DFT results

| Crystal | Space group | System | Functional | Remark | Workfunction [eV] |
|---|---|---|---|---|---|
| Pt-Au-Cu compound Pt2AuCu | R-3m, rhombohedral | (11-20) facet, 12.4 Å slab | HSE | - | 5.04 |
| La-Co-Ga compound LaCo2Ga5 | Immm, orthorhombic | (010) facet, 6.8 Å slab | BEEF-vdW | - | 4.22 |
| Mn-Co-Sn compound MnCoSn4 | I422, tetragonal | (100) facet, 12.9 Å slab | DFT-LDA | - | 4.46 |
| C2 P1 Si1 Zr4 | P-6m2, hexagonal | (11-20) facet, 8.4 Å slab | HSE12 | - | 2.96 |
| Cu-Al compound Cu7Al | R-3m, rhombohedral | (11-20) facet, 6.4 Å slab | DFT-LDA | - | 4.66 |
| Fe-Co-Ni compound FeCoNi3 | I4mm, tetragonal | (110) facet, 6.9 Å slab | HSE | doubtful: the cells may be in different spin or electronic states, so their differences needn't come from the stated change | 4.21 |
| Pd-Ni-Al compound Pd6NiAl2 | Fmmm, orthorhombic | (010) facet, 10.3 Å slab | r²SCAN | - | 4.73 |
| La-Zr-Cu compound LaZrCu | Cmcm, orthorhombic | (001) facet, 7.4 Å slab | HSE | - | 3.45 |